ordered BaGa0.5Al0.5 (R3m, #160) by r²SCAN+D3(BJ) -> E_form -0.37 eV/atom
TiPt2Cu (I4/mmm) by r2SCAN -> E_form -0.83 eV/atom
La2PdCuGe2 (lanthanum palladium copper germanide) (P-6m2, #187) by PET-OMat-S (machine-learned potential) -> E_form -0.80 eV/atom
CuAlSeS (Cc) by PBEsol -> E_form -0.72 eV/atom
YAlSi (yttrium aluminum silicide) (Cmcm, #63) by r2SCAN -> E_form -0.51 eV/atom
Ti2MoC2Si (P3m1, #156) by HSE06 -> E_form -0.66 eV/atom
CaSi3Ge (Fmm2) by r2SCAN (remark: doubtful: it relaxed to a cell whose proportions differ from the given one's by over 8%) -> E_form -0.01 eV/atom
CaPtMnSi2 (calcium platinum manganese silicide) (I-4m2, #119) by HSE06 -> E_form -0.73 eV/atom
Zr2AlN (zirconium aluminum nitride) (R3m, #160) by RPA@r²SCAN -> E_form -1.14 eV/atom
Ba-Zn-Pt-Au compound BaZn2PtAu (I4mm, #107) by optB88-vdW -> E_form -0.65 eV/atom
Sc6N3SO2 (C2/m) by GAM -> E_form -1.66 eV/atom
NaPbIrH6 (P3m1) by PET-OMAD-S (machine-learned potential) -> E_form -0.17 eV/atom
KAsF4 (C2) by PET-MAD-S 1.6 (machine-learned potential) -> E_form -2.57 eV/atom
Mo4AlC2As (P-6m2, #187) by MACE-MPA-0 (machine-learned potential) -> E_form -0.17 eV/atom
Cd2Zn2SeS3 (C2, #5) by BEEF-vdW -> E_form -0.74 eV/atom
SrHg2Si2 (I4/mmm) by PET-OMAD-S (machine-learned potential) -> E_form -0.16 eV/atom
V-Ag-Cu compound V2AgCu (P4mm, #99) by r2SCAN -> E_form 0.22 eV/atom
Pt5Cu (Cmmm) by r²SCAN+SOC (remark: doubtful: it includes the strain energy of another functional's geometry) -> E_form -0.08 eV/atom
Ba2Cd2O2SeTe (P3m1, #156) by r²SCAN+D3(BJ) -> E_form -1.82 eV/atom
Na4H3F (I4/mmm) by r²SCAN+SOC -> E_form -0.95 eV/atom
Lu-Sc-Ti-Co compound Lu3ScTi2Co6 (Cm, #8) by r2SCAN (remark: doubtful) -> E_form -0.28 eV/atom
Cu3TaSe2Te2 (Cmm2, #35) by MS2 (remark: doubtful: it includes the strain energy of another functional's geometry) -> E_form -0.34 eV/atom
HfNb2Si2C5 (R3m) by LDA (remark: doubtful: it includes the strain energy of another functional's geometry) -> E_form 0.09 eV/atom
CdCo2O3 (cadmium cobalt oxide) (P3m1, #156) by TM (remark: not the ground state) -> E_form -0.82 eV/atom
LiZrNO (Pmmn) by r2SCAN -> E_form -2.31 eV/atom
L12 Ni3Sn by HSE06 (remark: doubtful: it includes the strain energy of another functional's geometry) -> E_form -0.16 eV/atom [lab value: Ni3Sn (P63/mmc): formation enthalpy -97.3 kJ/mol (298 K)]
TiTeHBr (R3m, #160) by RPA@r²SCAN -> E_form -0.84 eV/atom
Mo5Si (molybdenum silicide) (Cmmm, #65) by TPSS (remark: doubtful: it includes the strain energy of another functional's geometry) -> E_form -0.07 eV/atom
Fr2CuAgTiSe4 (C222, #21) by PBEsol -> E_form -0.92 eV/atom
In6PSb5 (P3m1, #156) by r2SCAN -> E_form -0.22 eV/atom
Ni-Cu-Al compound Ni2Cu3Al3 (P-62m, #189) by SevenNet-l3i5 (machine-learned potential) -> E_form -0.37 eV/atom
InAl3Te4 (P63mc) by LDA (remark: doubtful: it includes the strain energy of another functional's geometry) -> E_form -0.30 eV/atom